Simulation summary

LDA run on CoTe in No. 194 finished: mean Fermi velocity ⟨vF⟩ = 3.897 10⁵ m/s
GGA-PBE run on AlCuHf2 in No. 225 finished: mean Fermi velocity ⟨vF⟩ = 2.934 10⁵ m/s